Calculated properties

amorphous In-Ga-Zn-O (In:Ga:Zn = 3:1:2), O atom (bonded to 1 In, 1 Ga and 1 Zn; 3.02 Å from the defect) at interstitial H (charge -1; as H on metal; nearest metals Zn at 1.6 Å, Zn at 1.7 Å, Ga at 3.1 Å, In at 3.3 Å and In at 3.3 Å) / LAK on r2SCAN geometries (remark: such values missed their lab check; a learned potential made the glass; usually not the lowest form at this charge) / quadrupole coupling C_Q of ¹⁷O: -2.99 MHz
amorphous In-Ga-Zn-O (In:Ga:Zn = 2:1:1), O atom (bonded to 2 Ga and 2 Zn; 3.52 Å from the defect) at interstitial H (charge +1; as a hydroxyl; nearest metals Ga at 2.3 Å, In at 2.4 Å, Ga at 2.5 Å, Ga at 2.8 Å and In at 3.0 Å) / DFT-r2SCAN (remark: such values missed their lab check; a learned potential made the glass; the sign means little, as η is near 1) / quadrupole coupling C_Q of ¹⁷O: -2.94 MHz / field-gradient asymmetry η: 0.97
pair of neutral Co and Re atoms in vacuum, lowest-energy electronic solution found / scalar-relativistic r2SCAN / energy of the next electron configuration found above the lowest (1.4 Å apart): 0.26 eV / energy of the next electron configuration found above the lowest (1.5 Å apart): 0.04 eV / energy of the next electron configuration found above the lowest (1.6 Å apart): 0.35 eV / energy of the next electron configuration found above the lowest (1.8 Å apart): 0.21 eV / energy of the next electron configuration found above the lowest (2 Å apart): 0.75 eV
the aqueous oxidation of the Ge-Ge bond of GeH(GeH3)2-GeH3 (a cluster model of germanium) by H2O2, 3 further explicit waters, etchant at 1 mol/L, one-step oxidation / PBE0-D3(BJ)/SMD//B3LYP-D4 (remark: this method missed its lab check; the change with temperature is unreliable; B3LYP-D4 and ωB97M-V disagree, so the saddle may be misplaced; ωB97M-V's barriers for Ge and SiGe are far above those from measured etch rates) / log10 of the Eyring rate per bond in s⁻¹ (80 °C, 1 mol/L of etchant): -11.0
Si-terminated PtSi(011) slab (axes b < a < c) carrying adsorbed Pt(CH3)2(CO) / optB88-vdW//rev-vdW-DF2 (remark: the same calculation in rev-vdW-DF2 missed its lab check; some starts fell apart, so it may be short-lived) / formation energy (against Pt(s), CH4(g), H2O(g) and H2(g)): 2.75 eV
amorphous WO3 with 4.1 OH/nm² (model of the native oxide on W), reaction O-[C3H9Si]* + MoCl5 → O-MoCl4* + [C3H9Si]Cl at a full inhibitor layer of (dimethylamino)trimethylsilane (bound by SiMe3(NMe2) + H* → SiC3H9* + C2H7N; 2.7 per nm²), less one molecule per cell,, cell footprint 1.46 nm² / r2SCAN+rVV10 (remark: not checked against measurements; one patch of a glass that a learned potential made; other bonds change too) / reaction energy (from the separated reactants to the separated products): 0.65 eV
gas-phase reaction In(iBu)Cl2 → InCl2 + iBu / a collision-limit estimate on PBE0-D3(BJ) (remark: not checked against measurements) / log10 of an upper bound on the high-pressure rate constant in s⁻¹ (200 °C): -7.1 / log10 of an upper bound on the high-pressure rate constant in s⁻¹ (300 °C): -2.3 / log10 of an upper bound on the high-pressure rate constant in s⁻¹ (400 °C): 1.0
gas-phase formation of Hf(C2H5)Cl3 and Zn(C2H5)Cl from HfCl4 and Zn(C2H5)2 via ligand exchange / transition-state theory with Eckart tunneling on PW6B95-D3(BJ)//ωB97X-D3(BJ) (remark: not checked against measurements; part of the path wasn't followed, so the barrier may be higher; overstated, as the saddle lies below the reactants) / log10 of the rate constant in cm³ molecule⁻¹ s⁻¹ (100 °C, high-pressure limit): -12.1 / log10 of the rate constant in cm³ molecule⁻¹ s⁻¹ (200 °C, high-pressure limit): -12.7 / log10 of the rate constant in cm³ molecule⁻¹ s⁻¹ (300 °C, high-pressure limit): -13.2 / log10 of the rate constant in cm³ molecule⁻¹ s⁻¹ (400 °C, high-pressure limit): -13.5
amorphous In-Ga-Zn-O (In:Ga:Zn = 1:1:2), Zn atom (bonded to 4 O; to 5 O without the defect; 3.99 Å from the defect) at an O vacancy holding one H (charge -1; as H on metal; the missing O was bonded to 2 In and 2 Zn; nearest metals Zn at 1.6 Å, In at 1.9 Å, Zn at 2.3 Å, In at 2.8 Å and Zn at 3.5 Å) / DFT-r2SCAN (remark: not checked against measurements; a learned potential made the glass; metals trap two of the electrons, and in HSE06 such forms are almost never as stable as charge +1; without the cell's charged background, about 0.2 eV higher per unit of positive charge; with the core hole its sign may differ) / initial-state Zn 1s binding-energy shift (relative to its element's mean in the defect-free film): 0.17 eV / initial-state Zn 1s binding-energy shift (relative to the same atom without the defect): 0.18 eV
B2 RuAl, r2SCAN-relaxed structure / HSE06 + Boltzmann transport with a constant mean free path (remark: the same calculation in r2SCAN missed its lab check) / ordinary weak-field Hall coefficient at 295 K (negative if electron-like): 1.58 ×10⁻¹⁰ m³/C
beta-Si3N4, point defect C_i, ground-state structure at each charge state q / DFT-HSE06 (remark: the supercell may bias an open shell's anisotropy; not checked against measurements) / slope of the formation energy with tensile biaxial strain in the (001) plane (charge -1, Fermi level at the valence band top): -32 meV/% / slope of the formation energy with tensile strain under uniaxial stress along [100] (charge -1, Fermi level at the valence band top, minimum over orientations): -46 meV/% / slope of the formation energy with tensile strain under uniaxial stress along [100] (charge -1, Fermi level at the valence band top, maximum over orientations): 29 meV/%
amorphous InGaZnO4 with an OH coverage of 6.9 nm⁻², etch step *In + *OH + HI(g) → *In-I + H2O(g) (HI turning OH into H2O, with its I going to In), simulation cell with a 1.16 nm² cross-section parallel to the surface / RPBE//r2SCAN+rVV10 (remark: not checked against measurements; a better way to the gas may need less; one patch of a glass that a learned potential made; the surface is metastable, as it has a lower form) / desorption energy of the gaseous product: 0.14 eV